Simulation summary

orthorhombic InAlB2N4 in No. 25, neutral aluminum-site vacancy, 32 atoms per supercell by WC => calculated width of the largest electronic gap close to EF 1.094 eV, calculated energy of the lowest unoccupied state relative to the highest occupied state 0.126 eV
Sc4IrCoNi2 in R-3m, (11-20) surface, 4.4 Å film by BLYP => work function Φ 2.60 eV
GeSbTe3 in R3m, sheet, 3 layers by DFT-r2SCAN => calculated band gap 0.00 eV
monoclinic YWN3 in No. 12, (010) surface plane, t_film = 3.6 Å by DFT-HSE06 => EA 3.87 eV
monoclinic Zn3Ta2O8 in No. 15, bismuth-for-zinc substitution (site 1 of 2), sublattice concentration 1/6 by DFT-HSE06 (remark: doubtful) => substitution energy 3.70 eV
CaGe2O5 in P-1, Re substituting for Ge (site 1 of 3), 1 in 8 by r²SCAN+D3(BJ)-ATM => total magnetic moment per cell 3 μB, maximum atom-resolved spin moment 1.668 μB
tetragonal PtCu3 in No. 139, (100) surface plane, t_film = 5.6 Å by DFT-HSE06 => electronic density of states near the Fermi level (within about 0.2 eV) 0.249 states/eV per atom
δ-AuSn in P63/mmc, Y substituting for Sn, 25% Y by optB88-vdW => electronic density of states near the Fermi level (within about 0.4 eV) 0.445 states/eV per atom